triclinic Na₂Al₂Si₂Te₂Se₅S [#2] by r²SCAN+rVV10 -> atomic volume 27.9 Å3/atom
cubic MnIr₂Be [#225] by r2SCAN meta-GGA -> net magnetization 0.00 Bohr magnetons per atom
orthorhombic ZnAlAsTe [#31], (130)-oriented surface by r2SCAN meta-GGA -> ionization energy 5.59 eV
trigonal LiSrAlF₆ [#163], (10-10)-oriented surface by r2SCAN meta-GGA -> ionization energy 8.74 eV
orthorhombic Ta₄PtZn₂ [#65] by r2SCAN meta-GGA -> density ρ 15.40 g/cm^3, formation energy ΔEcp relative to the most competing phases 46 meV atom⁻¹, cohesive energy Ec 6.06 eV atom⁻¹, density of states at the Fermi level 0.54 per eV per atom
orthorhombic CsNa₂BO₃ [#59] by r2SCAN meta-GGA -> shear modulus 26 GPa, Young's modulus 66 GPa
tetragonal BaSc₄Ru₃Sb [#129] by r2SCAN meta-GGA -> calculated band gap Eg 0.00 eV
monoclinic LaNi₂In₂ [#12] by r2SCAN meta-GGA -> net magnetization 0.00 Bohr magnetons per atom
monoclinic NiCrTe₄ [#12] by r²SCAN+rVV10 -> heat of formation -0.28 eV atom⁻¹
Li2SrS2 [P-3m1] by G0W0 from r²SCAN -> calculated Eg^G₀W₀ 5.24 eV
TiSn4Ge3O12 [R-3] by r2SCAN meta-GGA -> heat of formation -1.87 eV atom⁻¹
triclinic Na₈Mg₂In₄SnGeTeSe₄S₁₁ [#1] by r2SCAN meta-GGA -> heat of formation -1.04 eV atom⁻¹
monoclinic ZnNiP₂S₆ [#5] by r²SCAN+rVV10 -> shear modulus 24 GPa, Young's modulus 59 GPa
tetragonal KAl₃As₂S₂ [#119], (001)-oriented surface by r²SCAN+rVV10 -> ionization energy 2.00 eV
triclinic (C₃AsN₃BrF₇)(C₃AsN₃F₈)₃ [#1] by HSE06+D3 -> calculated min. direct gap 5.30 eV, calculated energy gap including spin-orbit interaction 5.21 eV, density ρ 2.51 g/cm^3, formation energy ΔEcp relative to the most competing phases 148 meV atom⁻¹
hexagonal SmRhIn [#189], (11-21)-oriented surface by r2SCAN meta-GGA (remark: on the RhIn side of (11−21), nearest to Rh) -> r2SCAN dissociative adsorption energy of CH₄ (adjacent fragments) 0.29 eV
TiCoP [Pnma] by r2SCAN meta-GGA -> shear modulus 142 GPa, Young's modulus 352 GPa
orthorhombic Ti₈Sn₁₅TeO₄₈ [#35] by HSE06 hybrid DFT -> heat of formation -2.11 eV atom⁻¹
rhombohedral Ge₃₁TcTe₃₂ [#160] by r²SCAN+rVV10 -> largest atomic magnetic moment 3.32 μ_B, magnetisation μ0M 0.00 T, energy of the lowest non-ferromagnetic order relative to the ferromagnetic state -77 meV per magnetic atom
orthorhombic CaLaAlO₄ [#62] by r²SCAN+U ΔSCF, scaled to measurement -> estimated lowest 4f→5d absorption energy of Ce³⁺ 3.21 eV
Ba2SrBeO4 [P21/m] by r²SCAN+rVV10 -> atomic volume 16.8 Å3/atom
monoclinic Li₄TlBiO₆ [#13] by G0W0 from r²SCAN (with r²SCAN's spin-orbit coupling added) -> calculated Eg^dir (G0W0+SOC) 1.65 eV, calculated direct QP gap minus fundamental QP gap (G_0W_0, SOC included) 0.00 eV
hexagonal Th₃ScAl₈ [#191] by r2SCAN meta-GGA -> bulk modulus K 82 GPa
perovskite LaScO₃ by r2SCAN meta-GGA -> shear modulus 86 GPa, Young's modulus 221 GPa